compound; symmetry; case; functional; remark; result
ordered GaAs0.25Sb0.75; Cm; -; r²SCAN; -; "distance from arsenic to the closest atom in its first coordination shell 2.467 angstrom; maximum distance from As to its first-shell neighbors 2.537 angstrom"
ordered In0.8Ga0.2P; Imm2; -; PBEsol; -; conduction-band effective mass 0.06 m0
In2Ga3AlN6; Pm; biaxially strained by -1.5% in the (001) plane; PET-OMat-S (machine-learned potential); -; mean atomic volume 13 Å³ per atom
AgCuHgI4; P222; -; SevenNet-l3i5 (machine-learned potential); -; heat of formation -0.4 eV per atom
Fe3Ni5; Pmm2; biaxially strained by -1% in the (001) plane; PET-OMat-S (machine-learned potential); -; "strain-induced change in total energy 2.450 meV/atom; average in-plane stress (σxx + σyy)/2 (tensile > 0) -3.585 GPa"
Cd4SSeTe2; R3m; biaxially strained by +3% in the (0001) plane; PBE; doubtful: the gap is so narrow that the bands may be inverted; conduction-band effective mass 0.05 m0
LuGa2AlO6; R3; R3 atomic arrangement with 23% mixed pairs; PBE; -; "density 6.870 g/cm³; ⟨dNN⟩ 1.955 angstrom; a-axis length 5.137 angstrom; unit cell dimension c 27.76 angstrom"
Na3AlCSe; Ima2; +2% (001) biaxial strain, out-of-plane dimension fixed; HSE06@PBE; -; theoretical Eg 1.1 eV
La4MgOS6; P63mc; +2% strain applied along the [0001] axis; MACE-MPA-0 (machine-learned potential); -; mean atomic volume 23 Å³ per atom
PbSiAs2; R3m; -; LDA; -; min. optical phonon freq. at Γ (imag. as negative) 46.22 cm-1
VCrCl6; -; 2D sheet, biaxial in-plane strain ε = +1.5%; PBEsol; -; theoretical Eg 0.0 eV
rock-salt titanium(III) nitride; -; strained +3.6% in shear between [110] and [001]; WC; -; "mean density of states in a window of roughly ±0.2 eV centred on EF 0.406 states/eV per atom; ⟨vF⟩ 7.209 10⁵ m/s; strain-induced change in total energy 6.082 meV/atom; shear stress τ 5.903 GPa"
Co3Au; Pm-3m; -; AM05; -; net spin moment 1.3 μB/atom
PtSnV2Se8; P3m1; biaxially strained by -1% in the (0001) plane; rev-vdW-DF2; -; "mean density of states in a window of roughly ±0.4 eV centred on EF 0.499 states/eV per atom; spin polarisation near the Fermi level 62.96 %; largest local magnetic moment (spin contribution) 1.287 μ_B; strain-induced change in total energy 1.679 meV/atom; average in-plane stress (σxx + σyy)/2 (tensile > 0) -1.274 GPa"
normal spinel Mg2SnO4; Fd-3m; -; rigid-ion Morse (force field); -; mean atomic volume 12 Å³ per atom
BiSb5Se3Te6; -; 2D sheet, uniaxially strained by +1.5% along a shortest lattice vector; revPBE+D3(BJ); -; ionization potential 5.0 eV